Crystal  Symmetry  Case  Theory  Remark  Substitutional energy [eV]
Ta2GaC MAX phase  P63/mmc, #194  As on the Ga site, 1-in-8 replacement  r2SCAN  doubtful  0.57
D022 VAl3  -  Rh on the Al site (site 2 of 2), 1-in-27 replacement  PBEsol  -  -0.44
Ta2Se  P4/nmm  W substituting for Ta (14-fold site), 1 in 16  rMS-RPBEl  doubtful: it includes the strain energy of another functional's geometry  0.41
La2Cr2C3  C2/m, #12  Mo on the Cr site, 1-in-8 replacement  mBEEF  doubtful: it includes the strain energy of another functional's geometry  -0.21
L12 NbIr3  -  Pb on the Ir site, 1-in-24 replacement  rev-vdW-DF2  doubtful: it includes the strain energy of another functional's geometry  3.67
B20 RuGe  P213  Ir substituting for Ru, 1 in 16  BLYP  doubtful: it includes the strain energy of another functional's geometry  0.10
infinite-layer SrCuO2  P4/mmm, #123  Ca on the Sr site, 1-in-8 replacement  SevenNet-0 (machine-learned potential)  -  -0.14
Sc4RuCu2Ga  R-3m  Ge substituting for Ga, 1 in 4  BEEF-vdW  -  -0.35
SnSi2Ge3  Pmm2, #25  Ga on the Sn site (site 2 of 2), 1-in-8 replacement  HSE06  -  0.05
Ta4MoS3Se7  Cm  Sb substituting for S (site 1 of 3), 1 in 9  vdW-DF-cx  doubtful: it includes the strain energy of another functional's geometry  2.79
Ca2ZnN2  I4/mmm, #139  Ga on the Zn site, 1-in-5 replacement  LDA  doubtful: it includes the strain energy of another functional's geometry  0.24
Y5Rh2Au  Fmmm, #69  Cd on the Au site, 1-in-4 replacement  PET-OMAD-S (machine-learned potential)  -  0.98
Sr2Pt4Ga3Bi  C222, #21  Li on the Ga site (4-fold site), 1-in-9 replacement  PET-OMat-S (machine-learned potential)  -  -0.51
ScNi2Al3  P63/mmc, #194  Zn on the Ni site, 1-in-16 replacement  PBEsol  -  1.16
K4Re2OCl10  Fmmm, #69  W on the Re site, 1-in-4 replacement  HSE06  not the ground state; doubtful: it includes the strain energy of another functional's geometry  -1.94
HfZrCTe  P63mc, #186  I on the Te site, 1-in-8 replacement  PET-MAD-S 1.6 (machine-learned potential)  -  0.96
MgLaAu4Zn2  R-3m, #166  Li on the Mg site, 1-in-4 replacement  r2SCAN  doubtful  -0.01
Sr2Pt3ZnGe4  C222, #21  In on the Ge site (site 3 of 3), 1-in-12 replacement  r2SCAN  -  0.00
MgCd4S2Se3  Cm, #8  Zn on the Cd site (site 2 of 4), 1-in-12 replacement  r2SCAN  -  -0.08
La2MoO5  I4/m, #87  Fe on the Mo site, 1-in-4 replacement  HSE06  -  2.21
fluorite-type PtSn2  -  Mg on the Sn site, 1-in-16 replacement  MACE-MPA-0 (machine-learned potential)  -  -0.90
Zr2Pd9Zn  P4/mmm, #123  Ta on the Zr site, 1-in-4 replacement  HSE06  -  1.28
BiSbSe2Te  P-1, #2  Br on the Se site (next to 2 Bi and 1 Sb), 1-in-12 replacement  rVV10  -  -0.40
Nb4Cr4CN3  Amm2  S substituting for N (site 2 of 2), 1 in 6  PBEsol  -  3.12
In3Ga3P5As  Pm, #6  Sn on the Ga site (site 1 of 3), 1-in-6 replacement  MACE-MPA-0+D3(BJ) (machine-learned potential)  -  0.85
NaZr2VF11  C2/m, #12  S on the F site (site 4 of 5), 1-in-22 replacement  LDA  doubtful: it includes the strain energy of another functional's geometry  3.30
ScInGa2N4  C2/m, #12  Si on the Ga site, 1-in-8 replacement  PBEsol  -  0.09
Pb3O4  Pbam, #55  Ga on the Pb site (site 2 of 2), 1-in-12 replacement  HSE06  doubtful: it includes the strain energy of another functional's geometry  -0.36
YGaAl2  P4/mmm, #123  Pb on the Al site, 1-in-16 replacement  HSE06  -  0.61
In4Ga2AsSb5  P3m1, #156  Sn on the In site (site 2 of 4), 1-in-12 replacement  LDA  doubtful  0.55
Rh2PtIn  P4/mmm  Cd substituting for In, 1 in 8  GAM  doubtful: it includes the strain energy of another functional's geometry  1.04
Mg6LaCu2  P4/mmm  Au substituting for Mg (site 2 of 3), 1 in 24  PBEsol  -  -1.20